Computed values

Formula; Space group; Case; Method; Remark; Result
TiTaCr4; F-43m; -2% biaxial strain in the (110) plane; MACE-MPA-0 (machine-learned potential); without LO-TO splitting; highest-frequency Γ mode without LO–TO splitting 319 cm⁻¹
Zr3SeS; Cmcm; -; rVV10; -; V/N 21.3 Å³/atom